Crystal, Case, Method, Remark, Mean energy of the majority-spin Mn d level in the conduction band relative to the VBM [eV], Onset of the majority-spin Mn d-derived states in the conduction band above the VBM [eV], Upper band edge of the majority-channel Mn d states in the conduction band relative to the VBM [eV], Majority-spin CB Mn d level occupation [%], PDOS weight on Mn of the majority-spin Mn-d conduction-band level [%]
Ia-3 phase of In2O3 with manganese incorporated at 3.12% of its indium sites (9.5×10²⁰ dopants per cm³), "periodic neutral impurity centers of point group 2, first coordination shell of 6 O, pristine r2SCAN lattice vectors, non-SOC calculation", HSE06 on r2SCAN geometries, "not checked against measurements; another form is close in energy, and other methods may prefer it", 3.74, 3.72, 3.77, 0.0, 56